Simulation summary

Within r2SCAN, interstitial O atom at the asymmetric Σ75 interface joining (3 -4 0) and (2 -11 10) faces of fcc Ir grains, 52.2° misorientation (position 120 in the MLIP stability order of 132 sites (most stable = 1), coverage of 0.9 solute atoms per nm²) is found to have a minimum O-Ir distance of 2.00 Å, a net Bader charge of the O solute atom of -0.94 e and an atomic volume of the O solute (Voronoi) of 12.0 Å³.